Computed values

The 193Ir nuclear gamma resonance (NGR) spectrum of CrNiIr₂ (I4/mmm) was studied in r2SCAN, where its isomeric shift of iridium referred to Ir metal equals 0.99 mm/s.
Within r2SCAN, La₆Rh₂IrN (R3) is found to have a CIELAB lightness L* of 73, a CIELAB a* of 0.00, a colour coordinate b* of 0.00 and a colour coordinate C* (CIELAB) of 0.00.
Within r2SCAN, ordered Sn₀.₅Ge₀.₅O₂ (Cmmm) is found to have an occupation n_5s per Sn atom of 0.6, a mean energy of the filled tin 5s states measured from the valence band edge of -7.04 eV, an occupation n_5p per Sn atom of 0.9, a mean energy of the filled tin 5p states measured from the valence band edge of -4.42 eV, an occupation n_4s per Ge atom of 0.6 and a mean energy of the filled germanium 4s states measured from the valence band edge of -8.13 eV.
Within r2SCAN, TaIrSi (Pnma) is found to have a mean Ta Bader volume of 13.4 Å3, a mean Ir Bader volume of 19.8 Å3 and a mean Si Bader volume of 10.8 Å3.
Within r²SCAN+rVV10, SbSeBr (Pnma) is found to have a B/G of 2.18, a longitudinal elastic wave velocity (v_l) of 2.57 km s⁻¹, a speed of sound (transverse waves) of 1.37 km s⁻¹, an average sound speed v_avg of 1.53 km s⁻¹, a θ_Debye of 149 K and a minimum lattice thermal conductivity κ_min of 0.31 W m-1 K-1.
Within r²SCAN shifted to the HSE06 gap, LiIn₂AsO₆ (R3) is found to have an ordinary-ray index of refraction at a wavelength of 589 nm of 1.96 and a refractive index for 589 nm light polarised parallel to the c-axis of 1.92.
MnZnSb (P21/m) was studied in r2SCAN, where its formation energy from the elements equals -0.13 eV atom⁻¹.
Within r²SCAN+U, ZnCo₃O₇ (R3̄) is found to have a shear modulus G of 46.5 GPa, a modulus of elasticity of 124 GPa, a Poisson's ratio σ of 0.33, a crystal density of 5.27 g/cm^3, a K of 105 GPa and a universal elastic anisotropy (A_U) of 6.6.
KCuHfS₃ (Cmcm) was studied in r²SCAN shifted to the HSE06 gap, where its index of refraction along a at a wavelength of 589 nm equals 2.84, its real part of the refractive index for E ∥ b at 589 nm equals 2.47 and its refractive index for 589 nm light polarised parallel to the c-axis equals 2.98.
YPdAu₂ (Pmmn) was studied in r2SCAN, where its formation energy from the elements equals -0.81 eV atom⁻¹.
Within r2SCAN, CaCu6Ga6 (Immm) is found to have a ρλ product along the least favorable axis of 15.8 ×10⁻¹⁶ Ω m².
Within r2SCAN, AgF2 (Cmce) is found to have a 44 component of the elastic stiffness tensor in Voigt notation of 22.2 GPa, a 55 component of the elastic stiffness tensor in Voigt notation of 47.2 GPa and a 66 component of the elastic stiffness tensor in Voigt notation of 5.0 GPa.